Crystal  Symmetry  Case  Method  net magnetization [μB per atom]
tetragonal PtNi4(110) surface  I4/m  8.0 Å thick layer  HISS  0.82